With GGA-PBEsol, we obtain for LiMn2O3 in C2/c (remark: not the ground state) an E_form of -1.64 eV per atom.